a bilayer of H-MoSTe (S-Mo-Te from the bottom) on H-MoSTe (Te-Mo-S from the bottom) in AbA BaB stacking (stacking notation starts at the bottom, capitals mark anions) was studied in rev-vdW-DF2 (remark: not checked against measurements; sensitive to the choice of valence shells), where its d_int (distance between the layers' facing atomic planes) equals 3.007 angstrom.

Within LDA, a parallel bilayer of Bi2Te3 in AbCaB CaBcA stacking (stacking notation starts at the bottom, capitals mark anions) (remark: not checked against measurements) is found to have a d_int (distance between the layers' facing atomic planes) of 2.555 angstrom, an interlayer shear phonon frequency with the layers treated as rigid of 18.0 cm^-1 and a layer-breathing phonon frequency with the layers treated as rigid of 22.8 cm^-1.

a bilayer of BiTeI (I-Bi-Te from the bottom) on BiTeI (Te-Bi-I from the bottom) in AbC AbC stacking (sites lettered from the bottom, anions in capitals) was studied in r²SCAN+rVV10 (remark: not checked against measurements), where its d_int (distance between the layers' facing atomic planes) equals 3.354 angstrom, its interlayer shear phonon frequency with the layers treated as rigid equals 10.4 cm^-1 and its layer-breathing phonon frequency with the layers treated as rigid equals 20.7 cm^-1.